Calculated properties

formula, space group, case, theory, remark, lowest ω_opt(Γ) (< 0 if imaginary) [cm-1]
AlB2-type TaB2, P6/mmm, -, LDA, -, 419.6
monoclinic As3PSe6, Pm, on the lattice of As3PTe6, PET-OMat-S+D3(BJ) (machine-learned potential), -, -60.65
tetragonal LaTaAs, P4/nmm, -, PET-MAD-S 1.6 (machine-learned potential), -, 81.75
rhombohedral Al7N2P4As, R3m, on the lattice of Ga7N2P4As, PBEsol, -, 48.92
tetragonal Ta2Pt, I4/mmm, -, AM05, -, 103.7
rhombohedral Al2B3P4N, R3m, -, PET-OMAD-S (machine-learned potential), -, -55.25
trigonal Hf2TiS4Se2, P3m1, -, rVV10, "doubtful: the k-mesh, or the interpolation on it, may be too coarse", -90.65
tetragonal Y2NBi, P4/nmm, "+2% biaxial strain in the (110) plane, other dimensions held", HSE06, -, 47.37
rhombohedral MgHg2ZnTe4, R3m, -, HISS, -, 21.53
rhombohedral InGa4P2As3, R3m, at 3 GPa, PBEsol, -, 39.53
monoclinic LiLa2NbO6, P2_1/c, -, PBEsol, -, 68.95
monoclinic Sc2Te3, C2/c, at 6 GPa, PET-OMAD-S (machine-learned potential), -, 38.01
monoclinic HfSnSi2CGe3, Cm, -, r2SCAN, -, 48.65
CsInBiH, P3m1, -, r2SCAN, -, 52.23
triclinic AlIn3P2AsSb, P1, "+2% uniaxial strain along [010], other dimensions held", HSE06, -, 63.56
monoclinic Cs3RbAu2P2, Pm, -3% biaxial strain in the (001) plane, r2SCAN, -, 39.19